With r2SCAN+U, we obtain for MnCr3(PO4)6 (P1) a hole effective mass along a direction 23° from [01−1] of 4.9 mₑ, an effective mass of holes at 12° to the ab-plane normal of 10 mₑ and a hole mass 4° off the a-axis of 19 mₑ.
Calculations on the 119Sn Mössbauer spectrum of Tl4Sn5S12 (P-1) with r2SCAN+rVV10 yield a mean isomer shift δ with respect to CaSnO3 or SnO2 of 1.23 mm/s.
Calculations on Ac3Ni2ScO9 (P-3m1) with HSE yield a largest sphere-integrated Ni moment magnitude of 1.15 μ_B and a largest sphere-integrated O moment magnitude of 0.15 μ_B.
Calculations on HfPb2O6 (P42/mnm) with r²SCAN yield an effective mass of electrons of 0.24 mₑ.
Calculations on La8As3Te4S (R-3m) with r2SCAN+rVV10 yield an ε_2^inter(0.5 eV) of 23, an ε_2^inter(0.75 eV) of 19, an ε_2^inter(1 eV) of 8.4, an ε_2^inter(1.25 eV) of 3.5, an ε_2^inter(1.5 eV) of 1.9 and an ε_2^inter(2 eV) of 1.8.
Calculations on Sc2TiGaC (P4/mmm) with r²SCAN yield an average Sc Bader charge of 1.54 e, an average Ti Bader charge of 1.28 e, an average Ga Bader charge of -2.02 e and an average C Bader charge of -2.34 e.
With r2SCAN+U, we obtain for cobalt antimonate (P-31m) an electron DOS effective mass of 0.30 mₑ, an effective density of states at the conduction band edge at 300 K of 4.2e+18 cm^-3, an energy difference from the first conduction band to the next with the same spin of 1.47 eV, a m_h of 8.4 mₑ, a valence-band density-of-states effective mass of 12 mₑ and an effective density of states for holes at T = 300 K of 1.1e+21 cm^-3.
With r²SCAN, we obtain for Sn2Au8Ge (C2/m) a Ge 4s orbital occupancy per atom of 1.8, an occupied Ge 4s band center relative to the Fermi level of -8.31 eV, a Ge 4p orbital occupancy per atom of 2.8 and an occupied Ge 4p band center relative to the Fermi level of -3.98 eV.
Calculations on PrCoIrO6 (P312) with r2SCAN+U yield an electron DOS effective mass of 13 mₑ, an effective density of states at the conduction band edge at 300 K of 1.2e+21 cm^-3, an energy difference from the first conduction band to the next with the same spin of 0.07 eV, a m_h of 4.0 mₑ, a valence-band density-of-states effective mass of 6.9 mₑ and an effective density of states for holes at T = 300 K of 4.6e+20 cm^-3.
With r²SCAN, we obtain for W3Sc2Si4 (Pnma) an average Sc Bader charge of 1.52 e, an average W Bader charge of 0.08 e and an average Si Bader charge of -0.82 e.
Calculations on Ga2SrBa2Si2 (Immm) with r²SCAN yield a spectral extent of optical hyperbolicity of 0.30 eV and an average interband contribution to Im(ε) in the 800–2500 nm range of 11.
With HSE, we obtain for Mn2Tl3Br2Cl5 (I4/mmm) a calculated smallest valence-to-conduction band separation at the same k-point of 4.54 eV and a calculated E_g (with SOC) of 4.22 eV.
Calculations on RbBiMnI6 (P312) with r2SCAN+U+rVV10 yield a Bi NQCC (absolute value) of 12.3 MHz, a maximum bismuth nuclear quadrupole resonance (NQR) frequency of 2.05 MHz, a V_zz at the Mn nucleus of -0.31 ×10²¹ V/m², an EFG asymmetry parameter η at the Mn site of 0.00, a Mn NQCC (absolute value) of 2.46 MHz and a maximum manganese nuclear quadrupole resonance (NQR) frequency of 0.737 MHz.
With r²SCAN, we obtain for calcium orthoborate (R-3c) an electron DOS effective mass of 0.55 mₑ, an effective density of states at the conduction band edge at 300 K of 1e+19 cm^-3, an E_CB2 − E_CB1 of 0.87 eV, a m_h of 1.8 mₑ, a valence-band density-of-states effective mass of 4.3 mₑ and an effective density of states for holes at T = 300 K of 2.3e+20 cm^-3.
With r2SCAN with spin–orbit coupling, we obtain for InVRh2 (P4/mmm) an orbital magnetic moment of vanadium with spins along the b axis of -0.002 μ_B and an orbital moment of V for a-axis magnetisation of 0.006 μ_B.
Calculations on SrAu5Si2Bi (P4/mmm) with r²SCAN yield a reflectance (λ = 450 nm) of 64 %, a reflectance (λ = 550 nm) of 62 %, a reflectance (λ = 633 nm) of 59 % and a reflectance (λ = 650 nm) of 58 %.